Computed values

## orthorhombic CdK2Cl4 (Cmmm, No. 65)
r²SCAN+rVV10 results
formation energy: -1.91 eV/atom

## Sr2FeMoO6 (C2/m)
r²SCAN+U results
formation energy: -2.54 eV/atom

## rhombohedral PuBaRb2O6 (R-3, No. 148)
DFT-r2SCAN results
formation energy: -2.29 eV/atom

## orthorhombic VBeF4 (Cmcm, No. 63)
r²SCAN+U results
formation energy: -3.22 eV/atom

## orthorhombic FeMgSiO4 (Imma, No. 74)
r²SCAN+U results
formation energy: -2.65 eV/atom

## orthorhombic CrCs4SiP4 (I222, No. 23)
r²SCAN+rVV10 results
formation energy: -0.56 eV/atom

## trigonal CsTa3O12Se2 (P-3m1, No. 164)
DFT-PBE results
formation energy: -2.15 eV/atom

## triclinic TiP2Se3S3 (P1, No. 1)
DFT-r2SCAN results
formation energy: -0.60 eV/atom

## monoclinic AuCuI4 (P2/c, No. 13)
DFT-HSE06 results
formation energy: -0.17 eV/atom

## rhombohedral AlMg3N3 (R3m, No. 160)
DFT-r2SCAN results
formation energy: -1.05 eV/atom

## orthorhombic strontium monogermanide (Cmcm, No. 63)
DFT-r2SCAN results
formation energy: -0.71 eV/atom

## NpHg (P4/mmm)
DFT-PBE results
formation energy: 0.19 eV/atom